Computed values

* amorphous Ga-Zn oxide (Ga:Zn = 1:1), O atom (bonded to 3 Ga; to 2 Ga without the defect; 3.59 Å from the defect) at an O vacancy holding one H (charge +1; as H on metal; the missing O was bonded to 2 Ga and 1 Zn; nearest metals Zn at 1.9 Å, Ga at 2.0 Å, Ga at 3.1 Å, Zn at 3.3 Å and Zn at 3.5 Å): HSE06 on r2SCAN geometries (remark: such values missed their lab check; a learned potential made the glass; the sign means little, as η is near 1) C_Q (e²qQ/h) of ¹⁷O -5.53 MHz
* amorphous oxide of In and Zn in the atomic ratio 5:1, O atom (bonded to 4 In; 2.96 Å from the defect) at an O vacancy holding one H (charge -1; as H on metal; the missing O was bonded to 3 In; nearest metals In at 1.8 Å, In at 2.1 Å, In at 2.4 Å, In at 3.4 Å and In at 3.6 Å): LAK on r2SCAN geometries (remark: such values missed their lab check; a learned potential made the glass; it may ionize in a larger cell; metals trap two of the electrons, and in HSE06 such forms are almost never as stable as charge +1) C_Q (e²qQ/h) of ¹⁷O 2.97 MHz
* amorphous oxide of In and Ga in the atomic ratio 2:1, O atom (bonded to 3 In and 1 Ga at 1.97 to 2.31 Å), pristine structure from quench run 5: HSE06 on r2SCAN geometries (remark: such values missed their lab check; a learned potential made the glass) C_Q (e²qQ/h) of ¹⁷O 3.75 MHz
* amorphous oxide of Ga and Zn in the atomic ratio 2:1, O atom (bonded to 2 Ga and 1 Zn; 2.87 Å from the defect) at an O vacancy holding one H (charge -1; as H on metal; the missing O was bonded to 3 Ga; nearest metals Ga at 1.5 Å, Ga at 2.0 Å, Zn at 2.7 Å, Ga at 2.8 Å and Zn at 3.4 Å): LAK on r2SCAN geometries (remark: such values missed their lab check; a learned potential made the glass; metals trap two of the electrons) C_Q (e²qQ/h) of ¹⁷O 4.90 MHz
* amorphous In-Zn oxide (In:Zn = 1:5), O atom (bonded to 4 Zn; 3.76 Å from the defect) at an O vacancy (charge +2; the missing O was bonded to 4 Zn; nearest metals Zn at 2.1 Å, Zn at 2.4 Å, Zn at 2.5 Å, Zn at 3.1 Å and Zn at 3.2 Å): HSE06 on r2SCAN geometries (remark: such values missed their lab check; a learned potential made the glass; includes a lasting rearrangement of the glass) C_Q (e²qQ/h) of ¹⁷O -2.62 MHz
* amorphous oxide of In and Zn in the atomic ratio 1:3, O atom (bonded to 2 In and 2 Zn; 3.28 Å from the defect) at an O vacancy holding two H (charge 0; as two H on metals; the missing O was bonded to 4 Zn; nearest metals Zn at 1.7 Å, Zn at 2.0 Å, Zn at 2.5 Å, Zn at 3.1 Å and Zn at 3.4 Å): LAK on r2SCAN geometries (remark: such values missed their lab check; a learned potential made the glass; includes a lasting rearrangement of the glass; the sign means little, as η is near 1) C_Q (e²qQ/h) of ¹⁷O -1.61 MHz
* amorphous oxide of Ga and Zn in the atomic ratio 1:5, O atom (bonded to 1 Ga and 2 Zn; 3.88 Å from the defect) at interstitial H (charge +1; as a hydroxyl; nearest metals Zn at 2.3 Å, Zn at 2.3 Å, Zn at 2.5 Å, Zn at 2.6 Å and Zn at 2.6 Å): HSE06 on r2SCAN geometries (remark: such values missed their lab check; a learned potential made the glass) C_Q (e²qQ/h) of ¹⁷O 3.97 MHz
* amorphous In-Ga-Zn oxide (In:Ga:Zn = 1:3:2), O atom (bonded to 2 Ga and 1 Zn; 3.56 Å from the defect) at an O vacancy holding one H (charge +1; as H on metal; the missing O was bonded to 1 Ga and 3 Zn; nearest metals Zn at 1.9 Å, Zn at 1.9 Å, Ga at 2.4 Å, Zn at 3.0 Å and Ga at 3.4 Å): HSE06 on r2SCAN geometries (remark: such values missed their lab check; a learned potential made the glass) C_Q (e²qQ/h) of ¹⁷O -4.42 MHz
* amorphous InGaZnO_x (In/Ga/Zn molar ratio 3/2/1), O atom (bonded to 2 In and 1 Zn; to 3 In and 1 Zn without the defect; 2.21 Å from the defect) at interstitial H (charge -1; as H on metal; nearest metals In at 1.8 Å, In at 2.2 Å, Zn at 2.8 Å, In at 3.2 Å and Ga at 3.4 Å): LAK on r2SCAN geometries (remark: such values missed their lab check; a learned potential made the glass; usually not the lowest form at this charge) C_Q (e²qQ/h) of ¹⁷O 5.19 MHz
* amorphous InGaZnO_x (In/Ga/Zn molar ratio 5/1/3), O atom (bonded to 1 In, 1 Ga and 2 Zn; 2.59 Å from the defect) at an O vacancy with one H 3.8 Å away (charge -1; as H on metal; the missing O was bonded to 1 Ga and 2 Zn; the metals nearest to the vacant site are In at 1.6 Å, In at 1.8 Å, Zn at 1.9 Å, Zn at 3.5 Å and In at 3.6 Å): r2SCAN meta-GGA (remark: such values missed their lab check; a learned potential made the glass; it may ionize in a larger cell; metals trap two of the electrons, and in HSE06 such forms are almost never as stable as charge +1) C_Q (e²qQ/h) of ¹⁷O -2.02 MHz, EFG asymmetry parameter η 0.57
* amorphous InGaZnO_x (In/Ga/Zn molar ratio 2/1/3), O atom (bonded to 4 Zn; 3.42 Å from the defect) at an O vacancy (charge +2; the missing O was bonded to 2 In and 2 Zn; nearest metals In at 2.3 Å, In at 2.6 Å, Zn at 2.7 Å, Zn at 3.0 Å and Zn at 3.1 Å): LAK on r2SCAN geometries (remark: such values missed their lab check; a learned potential made the glass) C_Q (e²qQ/h) of ¹⁷O -2.32 MHz
* amorphous oxide of In and Ga in the atomic ratio 1:1, O atom (bonded to 3 In and 1 Ga; 2.77 Å from the defect) at interstitial H (charge -1; as a hydroxyl; nearest metals Ga at 2.4 Å, In at 2.7 Å, In at 2.8 Å, Ga at 3.0 Å and Ga at 3.1 Å): HSE06 on r2SCAN geometries (remark: such values missed their lab check; a learned potential made the glass; it may ionize in a larger cell; metals trap two of the electrons, and in HSE06 such forms are almost never as stable as charge +1) C_Q (e²qQ/h) of ¹⁷O -1.44 MHz
* amorphous In-Ga oxide (In:Ga = 1:5), O atom (bonded to 3 Ga; 3.56 Å from the defect) at interstitial H (charge -1; as a hydroxyl; nearest metals Ga at 2.4 Å, Ga at 2.5 Å, Ga at 2.5 Å, Ga at 2.7 Å and Ga at 2.8 Å): LAK on r2SCAN geometries (remark: such values missed their lab check; a learned potential made the glass; metals trap two of the electrons, and in HSE06 such forms are almost never as stable as charge +1; the sign means little, as η is near 1) C_Q (e²qQ/h) of ¹⁷O 4.47 MHz
* amorphous Ga-Zn oxide (Ga:Zn = 5:1), O atom (bonded to 1 Ga and 2 Zn at 1.80 to 1.95 Å), defect-free, quenched sample 5: r2SCAN meta-GGA (remark: such values missed their lab check; a learned potential made the glass) C_Q (e²qQ/h) of ¹⁷O 5.31 MHz, EFG asymmetry parameter η 0.55
* amorphous InGaZnO_x (In/Ga/Zn molar ratio 2/1/2), O atom (bonded to 1 In, 1 Ga and 1 Zn at 1.87 to 2.12 Å), pristine structure from quench run 5: HSE06 on r2SCAN geometries (remark: such values missed their lab check; a learned potential made the glass) C_Q (e²qQ/h) of ¹⁷O 5.78 MHz
* amorphous In-Zn oxide (In:Zn = 1:2), O atom (bonded to 1 In and 3 Zn; 2.39 Å from the defect) at an O vacancy holding one H (charge -1; as H on metal; the missing O was bonded to 2 In and 2 Zn; nearest metals In at 1.9 Å, Zn at 2.1 Å, Zn at 2.1 Å, In at 2.2 Å and Zn at 3.5 Å): r2SCAN meta-GGA (remark: such values missed their lab check; a learned potential made the glass; it may ionize in a larger cell; metals trap two of the electrons, and in HSE06 such forms are almost never as stable as charge +1) C_Q (e²qQ/h) of ¹⁷O -2.26 MHz, EFG asymmetry parameter η 0.68
* amorphous InGaZnO_x (In/Ga/Zn molar ratio 4/1/1), O atom (bonded to 4 In at 2.09 to 2.41 Å), pristine structure from quench run 6: HSE06 on r2SCAN geometries (remark: such values missed their lab check; a learned potential made the glass) C_Q (e²qQ/h) of ¹⁷O -2.66 MHz
* amorphous InGaZnO_x (In/Ga/Zn molar ratio 3/1/1), O atom (bonded to 2 In and 3 Zn; to 1 In and 3 Zn without the defect; 3.87 Å from the defect) at an O vacancy holding two H (charge +2; as one H on metal and a hydroxyl; the missing O was bonded to 1 In and 2 Ga; nearest metals Ga at 1.9 Å, Ga at 2.2 Å, In at 2.8 Å, In at 3.4 Å and In at 3.5 Å): HSE06 on r2SCAN geometries (remark: such values missed their lab check; a learned potential made the glass) C_Q (e²qQ/h) of ¹⁷O 3.19 MHz
* amorphous InGaZnO_x (In/Ga/Zn molar ratio 3/1/2), O atom (bonded to 4 In; 2.72 Å from the defect) at interstitial H (charge -1; as H on metal; nearest metals Zn at 1.7 Å, In at 1.8 Å, In at 2.8 Å, In at 2.8 Å and Ga at 3.4 Å): r2SCAN meta-GGA (remark: such values missed their lab check; a learned potential made the glass; usually not the lowest form at this charge) C_Q (e²qQ/h) of ¹⁷O 3.73 MHz, EFG asymmetry parameter η 0.56
* amorphous oxide of In and Zn in the atomic ratio 2:1, O atom (bonded to 3 In and 1 Zn; 2.25 Å from the defect) at interstitial H (charge -1; as H on metal; nearest metals In at 1.7 Å, Zn at 1.8 Å, In at 2.1 Å, In at 3.3 Å and In at 3.4 Å): LAK on r2SCAN geometries (remark: such values missed their lab check; a learned potential made the glass; usually not the lowest form at this charge) C_Q (e²qQ/h) of ¹⁷O 1.51 MHz
* amorphous oxide of Ga and Zn in the atomic ratio 1:2, O atom (bonded to 2 Ga and 1 Zn at 1.86 to 1.89 Å), pristine structure from quench run 6: r2SCAN meta-GGA (remark: such values missed their lab check; a learned potential made the glass) C_Q (e²qQ/h) of ¹⁷O 4.51 MHz, EFG asymmetry parameter η 0.38
* amorphous In-Ga-Zn oxide (In:Ga:Zn = 2:3:1), O atom (bonded to 1 In and 2 Ga; 3.95 Å from the defect) at interstitial H (charge -1; as H on metal; nearest metals In at 1.8 Å, Zn at 1.9 Å, Ga at 2.3 Å, In at 2.6 Å and In at 3.5 Å): HSE06 on r2SCAN geometries (remark: such values missed their lab check; a learned potential made the glass; usually not the lowest form at this charge; includes a lasting rearrangement of the glass) C_Q (e²qQ/h) of ¹⁷O 3.48 MHz
* amorphous oxide of In and Ga in the atomic ratio 1:2, O atom (bonded to 1 In and 2 Ga at 1.83 to 2.03 Å), pristine structure from quench run 4: HSE06 on r2SCAN geometries (remark: such values missed their lab check; a learned potential made the glass) C_Q (e²qQ/h) of ¹⁷O 5.52 MHz
* amorphous InGaZnO_x (In/Ga/Zn molar ratio 1/1/4), O atom (bonded to 2 In, 1 Ga and 1 Zn; 2.96 Å from the defect) at an O vacancy holding two H (charge +2; as one H on metal and a hydroxyl; the missing O was bonded to 2 In and 2 Zn; nearest metals In at 1.9 Å, Zn at 2.1 Å, Zn at 2.2 Å, Ga at 3.1 Å and In at 3.2 Å): r2SCAN meta-GGA (remark: such values missed their lab check; a learned potential made the glass) C_Q (e²qQ/h) of ¹⁷O -2.39 MHz, EFG asymmetry parameter η 0.21